First-principles data

Formula & System & Functional & Dipole moment [D] \\
\hline
gaseous Mg(OiPr)2 & name: diisopropoxomagnesium & ωB97M-V without VV10//ωB97X-D3(BJ) & 0.01 \\